formula; system; method; Seebeck coefficient at 900 K (doping 1e+18 per cm³) [μV/K]; Seebeck coefficient at 900 K (doping 1e+19 per cm³) [μV/K]; Seebeck coefficient at 900 K (doping 1e+20 per cm³) [μV/K]; Seebeck coefficient at 900 K (doping 1e+21 per cm³) [μV/K]
3R-Lu2CCl2; p-type transport; HSE06 + spin-orbit coupling; 848; 651; 453; 254